{"formula": "three-coordinated Si bonded to one Ge, one O and one Si near the interface of HfO2/SiO2 on Si0.75Ge0.25(001) biaxially strained to Si", "case": "0.6 Å into the Si0.75Ge0.25 from interface 1, the upper (001) face of Si0.75Ge0.25 against SiO2, total charge -1, reaction: Si-H + H in a bond of the channel → bare Si + H2", "xc": "HSE06", "remark": "one path at one site in one model; the bonds that change differ from those named; an end point may not be fully relaxed; more than one step, with one saddle converged; this method missed its lab check", "energy of the transition state relative to the neutral dangling bond alone, H2 in the gas and an electron at the conduction edge of Si0.75Ge0.25 [eV]": 1.14}